Calculated properties

Calculations on Sr2CuO2Cl (space group R-3m) with DFT (PBEsol) yield an average electron effective mass of 0.63 m_e.
Calculations on ordered Ga0.75Al0.25P0.75Sb0.25 (space group R3m, rhombohedral) with DFT (r2SCAN) yield an average electron effective mass of 0.18 m_e.
Calculations on AgCdGaSSe2 (space group P1, triclinic) with DFT (r2SCAN) yield an average electron effective mass of 0.10 m_e.
With DFT (r2SCAN), we obtain for BaO3Pd (space group P63mc, hexagonal) an average electron effective mass of 1.46 m_e.
Calculations on CdMgO3Zn (space group R3m, rhombohedral) with HSEsol yield an average electron effective mass of 0.28 m_e.
Calculations on BeS3Te3Zn5 (space group P3m1, trigonal) with DFT (PBEsol) (remark: doubtful: the gap is so narrow that the bands may be inverted) yield an average electron effective mass of 0.14 m_e.
With DFT (PBEsol), we obtain for HfSnGe2O8 (space group Pmmm) an average electron effective mass of 0.26 m_e.
With hybrid DFT (HSE06), we obtain for ordered Al2SnTe0.5S0.5 (space group I-4, tetragonal) an average electron effective mass of 0.17 m_e.
With EV93, we obtain for Na2O2Zn (space group I4/mmm, tetragonal) an average electron effective mass of 0.55 m_e.
With DFT (PBEsol), we obtain for Ba2O4PbSr (space group P4/mmm, tetragonal) (remark: doubtful) an average electron effective mass of 0.36 m_e.
Calculations on O3S3Sn4 (space group Cm, monoclinic) with HLE17 yield an average electron effective mass of 0.55 m_e.
With DFT (LDA), we obtain for ordered K0.5Na1.5HOCl (space group Pm, monoclinic) an average electron effective mass of 0.41 m_e.
Calculations on Ag2CuPS4 (space group I-4) with hybrid DFT (HSE06) yield an average electron effective mass of 0.24 m_e.
Calculations on ordered Cd0.2Mg0.4Zn0.4Se (space group R3m, rhombohedral) with DFT (PBEsol) yield an average electron effective mass of 0.11 m_e.
With DFT (PBEsol), we obtain for In2MgO6Zn2 (space group R3m, rhombohedral) an average electron effective mass of 0.18 m_e.
Calculations on BiMg2SbSr (space group Cmcm, orthorhombic) with DFT (r2SCAN) (remark: doubtful) yield an average electron effective mass of 0.32 m_e.
With DFT (r2SCAN), we obtain for AsBa4Cl5 (space group Immm, orthorhombic) an average electron effective mass of 0.52 m_e.
Calculations on PbGe2Si3N8 (space group R-3m) with GLLB-SC yield an average electron effective mass of 0.30 m_e.
Calculations on HgGeF6 (space group R-3) with DFT (r2SCAN) yield an average electron effective mass of 0.55 m_e.
With DFT (r2SCAN), we obtain for Cd2HgS2Se (space group Imm2, orthorhombic) an average electron effective mass of 0.08 m_e.
Calculations on ordered Ba2AuAs0.5P0.5 (space group P2/m, monoclinic) with DFT (PBEsol) (remark: doubtful) yield an average electron effective mass of 0.24 m_e.
With DFT (r2SCAN), we obtain for CdZn5S4Se2 (space group P3m1) an average electron effective mass of 0.17 m_e.
With hybrid DFT (HSE06), we obtain for ordered ZnGe0.5Si0.5As2 (space group I-42m, tetragonal) an average electron effective mass of 0.16 m_e.
With HSEsol+SOC, we obtain for Ca3N6TiZr2 (space group C2/m, monoclinic) (remark: doubtful) an average electron effective mass of 0.30 m_e.